Simulation summary

[SCAN] TiMoAl10 in P312, neutral Ti_Al (site 4 of 5), 36-atom supercell, elemental reference states (remark: doubtful: it includes the strain energy of another functional's geometry): E_f = -0.92 eV
[PBEsol+D3(BJ)] Na2HF (110) surface in P4/mmm, slab thickness = 4.7 Å (remark: doubtful: it includes the strain energy of another functional's geometry): γ_surf = 0.47 J/m^2
[WC] NbVC (11-20) surface in P3m1, slab thickness = 7.5 Å: vacuum work function = 3.00 eV
[GGA-PBEsol] LiNO2 in Imm2: mean high-frequency relative permittivity = 2.820, directionally averaged long-wavelength refractive index = 1.679
[GGA-PBE] GaAlSb2 (010) surface in Cm, slab thickness = 6.6 Å: IP = 4.75 eV
[PET-OMat-S (machine-learned potential)] alpha-germanium nitride: formation enthalpy = -0.11 eV atom⁻¹ [lab value: Ge3N4 (phase not stated): formation enthalpy -65.3 kJ/mol, or -0.0967 eV/atom (298 K)]
[r²SCAN] MgZnO2 in P-6m2, Cu_Mg, 1 of 8 replaced: total spin magnetic moment of the cell = 1 μB, maximum spin magnetic moment on a single atom = 0.673 μB
[PBE+D3(BJ)] Sb2SeTe2 in R3m, sheet, 1-layer: cleaving energy = 0.48 J/m^2
[PET-OMat-S (machine-learned potential)] Mn2Co2Al3In in Fmmm: transverse wave speed cT in a polycrystalline solid = 3.054 km/s, elastic Debye temperature θD = 429.2 K
[HSE] Al2NP (11-20) surface in R3m, slab thickness = 3.5 Å: IP = 6.47 eV
[GGA-PBEsol] diindium pentatelluride (In2Te5), sheet: a-axis lattice constant = 4.288 Å, cell length b = 16.21 Å, mean nearest-neighbour distance = 2.801 Å, z_max − z_min of the atomic positions = 4.108 Å, average distance d_avg from Te to the 3 nearest atoms = 2.906 Å
[GGA-PBEsol] ScHF2 in P4/mmm, O_F, 6.25% O doping: a-axis lattice constant = 3.989 Å, lattice parameter c = 3.835 Å, mean dopant–neighbour distance over the 2 closest atoms = 1.932 Å, relative change in volume per atom = -1.096 %
[GGA-PBEsol] antifluorite magnesium stannide (111) surface in Fm-3m, slab thickness = 15.6 Å: IP = 3.37 eV
[r²SCAN] GeSi3O8 in C2, neutral F interstitial, 24-atom cell: largest displacement magnitude among host-lattice atoms = 0.787 Å
[GGA-PBEsol] Nb3Sb in P42/mmc, Ti substituting for Nb (site 2 of 2), under -1.6% of biaxial strain in the (001) plane, 16.7% Ti (remark: doubtful): density of states N(E) averaged over approximately EF ± 0.4 eV = 0.789 states/eV per atom
[PET-OMat-S (machine-learned potential)] TiCrC2 (10-10) surface in R-3m, slab thickness = 4.3 Å: γ_surf = 2.99 J/m^2
[DFT-LDA] Nb2CS2, Ta_Nb in a sheet, 1 of 14 replaced: vacuum work function = 5.72 eV
[HSE06@PBE] r-boron nitride, sheet, 4L (remark: doubtful): E_vac − E_CBM = 1.25 eV [lab value: BN (cubic, F-43m): electron affinity -0.3 eV]
[DFT-LDA] M'-type yttrium tantalate (010) surface, slab thickness = 16.6 Å: IP = 7.74 eV
[DFT-LDA] Al5GaN6, (10-10) film, ~9 Å thick ({11-20} of the parent hexagonal lattice), outermost Al replaced by In: IP = 5.51 eV
[GGA-PBE] RuIr (110) surface in P4/mmm, slab thickness = 9.6 Å: density of states N(E) averaged over approximately EF ± 0.2 eV = 1.331 states/eV per atom
[PBE+D3(BJ)] BiSbSeTe2 in C2/m: formation enthalpy = -0.25 eV atom⁻¹
[HSE06@PBE] HfSnS4 (110) surface in Imma, slab thickness = 5.1 Å: E_vac − E_CBM = 4.48 eV
[GGA-PBE] CaZn2Sb2, (10-11) film, ca. 14 Å thick: IP = 3.95 eV